Computed values

formula	symmetry	method	bulk modulus [GPa]
rhombohedral magnesium cyanamide	R-3m	r²SCAN+rVV10	109
monoclinic Al4As2S3	Cc	r²SCAN+rVV10	49
Li2Y2MgHfZr2N7	R3m	r2SCAN	176
tetragonal YW4C4	I4/m	r2SCAN	237